First-principles data

| Compound | Space group | Method | Remark | Result |
|---|---|---|---|---|
| WIn$_3$O$_6$ | No. 146 | r2SCAN+U | - | bulk elastic modulus 174 GPa |
| Ba2Sm2Mn4O11 | Ibam | r²SCAN | 4f moments left out | magnetic moment 0.0 μB/atom |
| CuRhTa | No. 63 | r²SCAN | - | bulk elastic modulus 222 GPa |
| RuCu$_2$Te$_3$ | No. 36 | r2SCAN+rVV10 | - | heat of formation -0.1 eV per atom |